First-principles data

zinc blende ZnSe, (110)-plane biaxial strain: -0.75% | GGA-PBE | energy relative to the unstrained cell 0.942 meV/atom | mean in-plane stress, positive in tension -0.839 GPa
rock salt hafnium carbide [Fm-3m] | GGA-PBE (remark: without LO-TO splitting) | highest zone-center phonon frequency 425 cm⁻¹
W3MoS6Te2 [Pm], +0.75% biaxial strain in the (001) plane | r²SCAN+D3(BJ) | calculated band gap 0.72 eV
GaAlP2 [F-43m] | GFN1-xTB (tight binding) | energy relative to the P-4m2 order 3.881 meV/atom
YNbO4 [P21], -2% biaxial strain in the (001) plane | GW (G₀W₀@PBE) | calculated smallest direct gap 4.316 eV [lab value: unstrained YNbO4 (C2/c): band gap 4.1 eV]
Ba2Zr2N3F3 [P4mm] | GGA-PBE (remark: doubtful) | density of states within about 0.2 eV of the Fermi level 0.144 states/eV per atom
HfSi2O6 [C2], lattice fixed to that of TiSi2O6 | HSE03 | calculated smallest direct gap 6.760 eV
HfSnS4 [P2/m] | r²SCAN+rVV10 | lowest optical phonon at the zone centre (negative if imaginary) 47.40 cm⁻¹
ScZnInO4 [R3m] | r²SCAN | formation energy -2.45 eV per atom
Mg7Ta [Fm-3m], uniaxial strain ε = +1% along [001] | GGA-PBE (remark: doubtful) | density of states within about 0.2 eV of the Fermi level 0.399 states/eV per atom
Sr2ZrSnO6 [P4/m] | GGA-PBEsol | volume 13.5 Å³ per atom
Cu2SSe [P3m1], (100)-plane biaxial strain: -1% | PBE+D3(BJ) | density of states within about 0.4 eV of the Fermi level 0.347 states/eV per atom
MgSn2CdS4 [Cmmm] | r²SCAN | lattice constant a 7.915 Å | lattice constant b 11.16 Å | lattice constant c 3.945 Å | density 4.786 g/cm³ | mean distance to the nearest neighbour 2.757 Å | shortest distance from Sn to its first shell of neighbours 2.792 Å
cubic germanium telluride [Fm-3m], (001)-plane biaxial strain: -3% | AM05 | density of states within about 0.4 eV of the Fermi level 0.177 states/eV per atom
RuCo3Si8 [R-3m], (0001)-plane biaxial strain: +1.2% | r²SCAN | strain normal to the (0001) plane -1.002 %
Li2MnCoAs2 [P-4m2], (001)-plane biaxial strain: +2.4%, cell clamped out of plane | MACE-MPA-0 (machine-learned potential) | energy relative to the unstrained cell 7.589 meV/atom | mean in-plane stress, positive in tension 3.151 GPa
Pt6SiGe2 [P-6] | GGA-PBEsol | formation energy -0.47 eV per atom
FePtNi4 [P3m1], +0.5% biaxial strain in the (0001) plane | GGA-PBEsol | volume 11.6 Å³ per atom
Y2ScBN4 [I4/mmm] | SevenNet-l3i5 (machine-learned potential) | lowest optical phonon at the zone centre (negative if imaginary) -697.9 cm⁻¹
BaCaHf2O6 [Pmm2], at 6 GPa | RPBE | calculated smallest direct gap 3.921 eV
Tl2InI3 [Cmmm], P = 3 GPa | DFT-LDA | volume 30.5 Å³ per atom
Al5P4As [R3m] | PET-MAD-S 1.6 (machine-learned potential) | volume 21.0 Å³ per atom
AgP2 [P21/c], +1.5% shear strain between [001] and [010] | PBE0 | calculated smallest direct gap 2.034 eV
Al2PAs [Pm] | GFN1-xTB (tight binding) | shear modulus (Hill average) 33.23 GPa | Young's modulus (Hill average) 85.88 GPa | Poisson's ratio (Hill average) 0.292 | Vickers hardness (empirical estimate) 5.017 GPa | longitudinal speed of sound in a polycrystal 6.050 km/s | transverse speed of sound in a polycrystal 3.278 km/s